Calculated properties

We ran DFT-HSE06 on an Al interstitial in c-Si (M_tot = 1 μ_B at q = +2, M_tot = 0 μ_B at q = +1) and found that its generalised configuration coordinate offset ΔQ between the +2 and +1 charge states is 0.28 amu^½ Å and its peak atomic displacement for the +2/+1 charge-state pair is 0.01 Å.
When As replacing Hf in monoclinic HfO2 (P2_1/c, no. 14) (M_tot = 0 μ_B at q = +1, M_tot = 1 μ_B at q = 0) is calculated with DFT-HSE06 (remark: one charge is never the lowest (negative U)), the generalised configuration coordinate offset ΔQ between the +1 and 0 charge states is 4.79 amu^½ Å and the peak atomic displacement for the +1/0 charge-state pair is 0.50 Å.
When the H–C complex (H_{i}–C_{Si}) in β-Si3N4 (P6_3/m, no. 176) (total spin moment of 1 μB in the 0 charge state and 0 μB in the -1 charge state, with a metastable structure in the 0 charge state) is calculated with DFT-r2SCAN (remark: it has rearranged away from the named sites; one charge is never the lowest (negative U)), the generalised configuration coordinate offset ΔQ between the 0 and -1 charge states is 1.01 amu^½ Å and the peak atomic displacement for the 0/-1 charge-state pair is 0.11 Å.
When interstitial W in 4H-SiC (P63mc) (net spin 0 μB at charge +4 and 1 μB at charge +3) is calculated with HISS (remark: an unsure charge correction), the generalised configuration coordinate offset ΔQ between the +4 and +3 charge states is 2.51 amu^½ Å and the peak atomic displacement for the +4/+3 charge-state pair is 0.16 Å.
We ran DD-r²SCAN on Sb replacing N in hexagonal GaN (M_tot = 2 μ_B at q = +2, M_tot = 1 μ_B at q = +1) (remark: the spin is unsure) and found that its generalised configuration coordinate offset ΔQ between the +2 and +1 charge states is 1.79 amu^½ Å and its peak atomic displacement for the +2/+1 charge-state pair is 0.10 Å.
We ran HISS on a Zn interstitial in Ge-I (M_tot = 0 μ_B at q = +2, M_tot = 1 μ_B at q = +1) and found that its generalised configuration coordinate offset ΔQ between the +2 and +1 charge states is 0.53 amu^½ Å and its peak atomic displacement for the +2/+1 charge-state pair is 0.01 Å.